InCaGe (P63/mmc), Ta incorporated on the Ca sublattice (next to 6 Ge), Ta doping level: 6.25%
functional: r2SCAN+SOC
electronic density of states near the Fermi level (within about 0.4 eV): 0.275 states/eV per atom

In3Zn4Sr2Ge (C222)
functional: r2SCAN
electronic density of states near the Fermi level (within about 0.4 eV): 0.359 states/eV per atom